First-principles data

## CdHgSSe (Pmm2)
LDA results
shear modulus (Hill average): 15.84 GPa
Young's modulus (Hill average): 43.69 GPa
Poisson's ratio (Hill average): 0.379
longitudinal speed of sound in a polycrystal: 3.480 km/s
transverse speed of sound in a polycrystal: 1.534 km/s
elastic Debye temperature: 173.7 K

## Sc$_2$LaAlO$_6$ (R3)
MACE-MPA-0 (machine-learned potential) results
elastic constant C44: 53.35 GPa
Poisson's ratio (Hill average): 0.318
longitudinal speed of sound in a polycrystal: 6.931 km/s
transverse speed of sound in a polycrystal: 3.582 km/s
elastic Debye temperature: 518.0 K

## YAlN2 (P3m1)
PET-OMat-S+D3(BJ) (machine-learned potential) results
bulk modulus: 135 GPa

## Y$_3$InGaN$_5$ (R3m)
SevenNet-l3i5 (machine-learned potential) results
remark: without LO-TO splitting
highest zone-center phonon frequency: 582 cm-1